Compound; Case; Method; Remark; Forward reaction barrier [eV]; Barrier height for the reverse reaction [eV]
regular Si-O bond near the SiO2/Si(001) interface; 0.7 Å into the amorphous SiO2 from interface 1, total charge 0, reaction: Si-O + NH3 → Si-NH2 + H-O; r2SCAN; "one path at one site in one model; the bonds that change differ from those named; more than one step, with one saddle converged; not checked against measurements"; 2.39; 0.70